NiO2 in Pnma, no. 62
functional: r2SCAN with the gap of HSE06, with independent particles
film's extinction coefficient k at 365 nm: 1.16
film's refractive index n at 365 nm: 4.12

Sr3In4Ga2As6 in P63mc, no. 186
functional: r2SCAN with the gap of HSE06, with independent particles
film's extinction coefficient k at 365 nm: 2.50
film's refractive index n at 365 nm: 4.02